First-principles data

When a nanosheet of ordered InSe<sub>0.5</sub>S<sub>0.5</sub> in R3m (4 layers) is calculated with TPSS (remark: doubtful), the ionization energy is 5.94 eV. When a nanosheet of BiLaOSSe is calculated with DFT (PBE), the mean distance to the nearest neighbour is 2.556 Å, the height between the outermost atoms is 11.58 Å, the lattice constant a is 4.104 Å, the mean distance from S to its nearest neighbour is 2.515 Å and the mean distance from Se to its nearest neighbour is 2.962 Å. We ran PW91 on a neutral missing N atom (site 5 of 8) in ordered Ge<sub>0.5</sub>Si<sub>2.5</sub>N<sub>4</sub> in Pm (28-atom cell, from the pure elements) (remark: doubtful: it includes the strain energy of another functional's geometry) and found that its formation energy is 5.60 eV. When zinc monoxide in Immm (under -1% of biaxial strain in the (110) plane) is calculated with DFT (PBE), the lattice constant a is 3.037 Å, the lattice constant b is 3.079 Å and the lattice constant c is 4.295 Å. When Si6GeC5 in P31m is calculated with r2SCAN meta-GGA, the computed widest gap near the Fermi level is 1.843 eV and the computed gap between filled and empty levels is 1.843 eV. We ran DFT (PBE) on a neutral Ti vacancy in TiW2 in Cmmm (36-atom cell, W-rich) and found that its formation energy is 3.44 eV. We ran revPBE+D3(BJ) on a neutral missing N atom (next to 2 Al and 2 In) in AlIn<sub>2</sub>N<sub>3</sub> in Cmc2<sub>1</sub> (24-atom cell) and found that its computed widest gap near the Fermi level is 1.042 eV and its computed gap between filled and empty levels is 0.000 eV. When Sr3CaHg2Sn2 in P-4m2 is calculated with PET-MAD-S 1.6 (machine-learned potential), the formation energy is -0.74 eV/atom. We ran r2SCAN meta-GGA on neutral interstitial Fe in barium monoferrite (BaFe<sub>2</sub>S<sub>4</sub>) (28-atom cell) and found that its net spin moment of the cell is 2 μB and its largest spin moment on one atom is 3.227 μB. We ran rigid-ion Morse (force field) on CoNiO<sub>6</sub>Ti<sub>2</sub> in R3 (remark: not the ground state) and found that its transverse speed of sound in a polycrystal is 3.978 km/s and its elastic Debye temperature is 604.0 K. We ran PBE+D3(BJ) on a Br-on-S substitution in SSb<sub>2</sub>SeTe in R3m (under -1.5% of biaxial strain in the (0001) plane, 1 in 7) and found that its substitution energy is 0.61 eV. We ran DFT (PBEsol) on Ge<sub>2</sub>Hf<sub>2</sub>NiPt in R3m (remark: without LO-TO splitting) and found that its highest zone-center phonon frequency is 246 cm-1. We ran DFT (PBEsol) on matlockite-type BaFI in P4/nmm and found that its computed band gap is 3.76 eV. We ran DFT (PBEsol) on the (010) surface of TiGeO4 in Cmmm (12.9 Å film) and found that its surface energy is 0.92 J/m2. We ran DFT (PBE) on PtNiSi2 in Pmc21 and found that its volume is 13.8 Å³/atom. We ran revPBE+D3(BJ) on a neutral missing Zn atom in AsNaZn in P4/nmm (24-atom cell) and found that its largest spin moment on one atom is 0.000 μB. When a (11-20) slab of ordered InP<sub>0.5</sub>As<sub>0.5</sub> in P3m1 (8.6 Å film) is calculated with PET-OMat-S (machine-learned potential), the surface energy is 0.44 J/m2. We ran DFT (PBE) on Fe3CoPdNi in Amm2 and found that its lattice constant a is 3.601 Å, its lattice constant b is 3.723 Å and its lattice constant c is 10.93 Å. We ran GLLB-SC on C<sub>2</sub>HfSi in R3m and found that its computed band gap is 2.42 eV. We ran r2SCAN+D3(BJ) on a nanosheet of CdI2-type magnesium dibromide (4 layers) and found that its electron affinity is 2.27 eV. We ran r2SCAN+D3(BJ) on a neutral H interstitial defect in 2H-tungsten(IV) sulfide (24-atom cell, W-rich) and found that its formation energy is 1.83 eV. We ran DFT (PBE) on a (110) slab of HfO<sub>4</sub>V in I4<sub>1</sub>md (9.5 Å film) and found that its surface energy is 0.64 J/m2. When LiNaNbO<sub>6</sub>Ta in R3 is calculated with SevenNet-0 (machine-learned potential), the shear modulus (Hill average) is 49.64 GPa, the Young's modulus (Hill average) is 126.2 GPa, the elastic constant C11 is 163.4 GPa, the elastic constant C12 is 45.94 GPa, the elastic constant C13 is 56.70 GPa and the elastic constant C33 is 186.2 GPa. When HfO<sub>5</sub>Se<sub>3</sub>Ta<sub>3</sub> in Pmm2 is calculated with DFT (PBEsol) (remark: doubtful: the cell and its end members may not have kept one structure), the energy of mixing from HfTa3O8 and HfTa3Se8 in the Pmmm structure is 95.72 meV/atom.